TiC (space group P63mc) was studied in r²SCAN (remark: doubtful), where its mean density of states in a window of roughly ±0.2 eV centred on E_F equals 0.110 states/eV per atom.